With r²SCAN, we obtain for Ag2Cd2CsRbSe4 in P-4m2, No. 115 (1 + 1 superlattice) a hole effective mass (harmonic mean over directions) of 1.104 m0.